Within HSE06 on r2SCAN geometries, an O atom (bonded to 1 Ga and 3 Zn; 2.26 Å from the defect) at an O vacancy (charge +2; the missing O was bonded to 1 In, 1 Ga and 2 Zn; nearest metals Ga at 2.0 Å, Zn at 2.1 Å, Zn at 2.2 Å, In at 2.4 Å and Ga at 3.5 Å) in amorphous InGaZnO4 (remark: such values missed their lab check; a learned potential made the glass) is found to have a ¹⁷O quadrupolar coupling constant C_Q of -3.22 MHz.